Simulation summary

According to transition-state theory with Eckart tunneling on r2SCAN-D4//ωB97X-D3(BJ), the oxidative addition Co(CH2CHCH2)(CO)2(g) + CH3CH2I(g) → Co(CH2CHCH2)(C2H5)I(CO)2(g) (remark: the same calculation in ωB97M-V missed its lab check on rates; may be far slower at low pressure; backside and radical paths weren't searched) has a common logarithm of the high-pressure limiting rate coefficient in cm³ molecule⁻¹ s⁻¹ at 100 °C of -28.2, a common logarithm of the high-pressure limiting rate coefficient in cm³ molecule⁻¹ s⁻¹ at 200 °C of -25.5, a common logarithm of the high-pressure limiting rate coefficient in cm³ molecule⁻¹ s⁻¹ at 300 °C of -23.7 and a common logarithm of the high-pressure limiting rate coefficient in cm³ molecule⁻¹ s⁻¹ at 400 °C of -22.4.

At the transition-state theory with Eckart tunneling on PBE0-D3(BJ)//ωB97X-D3(BJ) level, the gas-phase reaction Hf(CH3O)3Cp + SiH(OSiH3)3 → Hf(Si(OSiH3)3)(CH3O)3 + CpH (second reactant: a molecular model of a hydride; surface modeled: silica) (remark: not checked against measurements; another of the model's groups binds in the highest saddle, which may lie too low) shows a common logarithm of the high-pressure limiting rate coefficient in cm³ molecule⁻¹ s⁻¹ at 100 °C of -49.3, a common logarithm of the high-pressure limiting rate coefficient in cm³ molecule⁻¹ s⁻¹ at 200 °C of -42.4, a common logarithm of the high-pressure limiting rate coefficient in cm³ molecule⁻¹ s⁻¹ at 300 °C of -37.9 and a common logarithm of the high-pressure limiting rate coefficient in cm³ molecule⁻¹ s⁻¹ at 400 °C of -34.7.